Calculated properties

vdW-DF-C09 gives the Cd<sub>Ag</sub> defect (8-fold site) in AlZnAg<sub>2</sub>F<sub>7</sub> (space group Imma) (substituted fraction x = 1/8) (remark: doubtful: it includes the strain energy of another functional's geometry) a ΔE<sub>sub</sub> of -0.67 eV.

r2SCAN gives the Bi<sub>Ge</sub> defect (site 2 of 3) in SrBaGe<sub>3</sub> (space group C2/c) (substituted fraction x = 1/18) a ΔE<sub>sub</sub> of -0.13 eV.

PBEsol predicts that the Re<sub>Si</sub> defect in B2 RuSi (substituted fraction x = 1/16) has a ΔE<sub>sub</sub> of 3.94 eV.

r2SCAN predicts that the Fe<sub>Pd</sub> defect in PdPt<sub>5</sub> (space group P4/mmm) (substituted fraction x = 1/4) (remark: doubtful) has a ΔE<sub>sub</sub> of -0.96 eV.

MACE-MPA-0 (machine-learned potential) predicts that In substituting for Au in Sr3Pt7Au2 (space group C2/m) (1 in 6) has a ΔE<sub>sub</sub> of -0.45 eV.

r2SCAN+rVV10+SOC predicts that the Te<sub>S</sub> defect (site 2 of 3) in ordered WS<sub>1.5</sub>Se<sub>0.5</sub> (space group P1) (substituted fraction x = 1/18) (remark: doubtful: it includes the strain energy of another functional's geometry) has a ΔE<sub>sub</sub> of 1.52 eV.

rev-vdW-DF2 predicts that the Mg<sub>Hf</sub> defect in rock salt HfN (space group Fm-3m) (substituted fraction x = 1/27) (remark: doubtful: it includes the strain energy of another functional's geometry) has a ΔE<sub>sub</sub> of 1.02 eV.

r2SCAN gives Ta substituting for Mo in W3MoCrN5 (space group P3m1) (1 in 4) a ΔE<sub>sub</sub> of -1.82 eV.

PBEsol predicts that the Bi<sub>V</sub> defect in B-V<sub>2</sub>O<sub>5</sub> (space group C2/c) (substituted fraction x = 1/8) has a ΔE<sub>sub</sub> of 5.90 eV.

SOGGA predicts that the Co<sub>Ru</sub> defect in RuMnYC<sub>2</sub> (space group I-4m2) (substituted fraction x = 1/5) (remark: doubtful: it includes the strain energy of another functional's geometry) has a ΔE<sub>sub</sub> of -0.99 eV.

r2SCAN predicts that a substitutional vanadium impurity at the Nb site in RuNb<sub>3</sub> (space group Pm-3n) (substituted fraction x = 1/24) has a ΔE<sub>sub</sub> of 0.16 eV.

PBEsol gives the N<sub>O</sub> defect (site 4 of 4) in ordered Sn<sub>0.75</sub>Ge<sub>0.25</sub>O<sub>2</sub> (space group Pmmm) (substituted fraction x = 1/16) a ΔE<sub>sub</sub> of 4.67 eV.

SCAN+rVV10 gives As substituting for S in Ag2HgSiSSe3 (space group Cm) (1 in 4) (remark: doubtful: it includes the strain energy of another functional's geometry) a ΔE<sub>sub</sub> of 1.53 eV.

vdW-DF3-opt2 predicts that Br substituting for C in V2AlC MAX phase (space group P63/mmc) (1 in 8) (remark: doubtful: it includes the strain energy of another functional's geometry) has a ΔE<sub>sub</sub> of 5.43 eV.

PBEsol predicts that B substituting for N (next to 1 Hf, 4 Nb and 1 Ti) in HfTi2NbN4 (space group P4mm) (1 in 16) (remark: doubtful) has a ΔE<sub>sub</sub> of 1.60 eV.

PBEsol predicts that the Zn<sub>Mg</sub> defect (next to 1 Al, 4 Cu and 8 Mg) in AlCuMg<sub>2</sub> (space group P4mm) (substituted fraction x = 1/16) has a ΔE<sub>sub</sub> of 0.05 eV.

r2SCAN gives the Br<sub>N</sub> defect in Al<sub>6</sub>C<sub>3</sub>N<sub>2</sub> (space group R-3m) (substituted fraction x = 1/8) a ΔE<sub>sub</sub> of 5.74 eV.

vdW-DF2 gives the I<sub>Cl</sub> defect (next to 6 Cs) in Ag<sub>2</sub>Cs<sub>3</sub>Cl<sub>3</sub>Br<sub>2</sub> (space group Fmmm) (substituted fraction x = 1/9) (remark: doubtful: it includes the strain energy of another functional's geometry) a ΔE<sub>sub</sub> of 0.59 eV.

AM05 gives the F<sub>O</sub> defect (site 11 of 14) in La<sub>2</sub>Si<sub>2</sub>O<sub>7</sub> (space group P1) (substituted fraction x = 1/28) (remark: doubtful: it includes the strain energy of another functional's geometry) a ΔE<sub>sub</sub> of 2.33 eV.

SCAN+rVV10 gives the Ce<sub>Ta</sub> defect in α-Ta<sub>2</sub>C (space group P-3m1) (substituted fraction x = 1/18) (remark: doubtful: it includes the strain energy of another functional's geometry) a ΔE<sub>sub</sub> of 3.12 eV.

PET-OMAD-S (machine-learned potential) predicts that the Au<sub>Pd</sub> defect in PdPt<sub>3</sub>CaB (space group P6/mmm) (substituted fraction x = 1/6) has a ΔE<sub>sub</sub> of -0.15 eV.

PBEsol gives the Zn<sub>Pt</sub> defect (site 1 of 5) in Ag<sub>5</sub>Pt<sub>7</sub> (space group Pmm2) (substituted fraction x = 1/21) a ΔE<sub>sub</sub> of -0.83 eV.

vdW-DF3-opt2 predicts that Be substituting for Mg in rock-salt MgSe (space group Fm-3m) (1 in 27) (remark: doubtful: it includes the strain energy of another functional's geometry) has a ΔE<sub>sub</sub> of 2.15 eV.

MACE-MPA-0 (machine-learned potential) predicts that the S<sub>N</sub> defect (site 4 of 6) in Al<sub>3</sub>Ga<sub>2</sub>ScN<sub>6</sub> (space group P3m1) (substituted fraction x = 1/18) has a ΔE<sub>sub</sub> of 1.55 eV.